First-principles data

DFT (LDA) run on InAl3As2Sb2(11-20) (#160), 6.4 Å thick finished: ionization potential (IP) = 5.19 eV
DFT (LDA) run on Ba2Zn4Ga3Ge (C222), neutral Ge-on-Ga antisite (5-fold site), 30-atom cell, from the pure elements (remark: doubtful: it includes the strain energy of another functional's geometry) finished: defect formation energy = -0.35 eV